Calculated properties

Within PBEsol+DMFT, AlNi6Cu (P4/mmm) is found to have a largest lasting moment of a d shell in the paramagnet of 0.235 μB, a largest instantaneous moment of a d shell of 1.017 μB and a mass enhancement of the quasiparticles of 1.873.
Si substituting for Cr in rock-salt CrN (Fm-3m) (1 in 16) was studied in PBEsol+DMFT (remark: not the ground state), where its largest lasting moment of a d shell in the paramagnet equals 2.639 μB and its largest instantaneous moment of a d shell equals 2.908 μB.
Within PBEsol+DMFT, the point defect Ni_Mg in rock-salt MgO (1 in 27) is found to have a largest lasting moment of a d shell in the paramagnet of 1.884 μB and a largest instantaneous moment of a d shell of 1.913 μB.
The (101) facet of ScCr2Ga4 (I4/mmm) (7.8 Å film) was studied in PBEsol+DMFT (remark: doubtful: the result may owe much to the strain of another method's geometry), where its largest lasting moment of a d shell in the paramagnet equals 3.574 μB and its largest instantaneous moment of a d shell equals 3.823 μB.
ZrMn6AlIn3Sn2 (P-6m2) was studied in PBEsol+DMFT, where its largest lasting moment of a d shell in the paramagnet equals 3.239 μB and its largest instantaneous moment of a d shell equals 3.466 μB.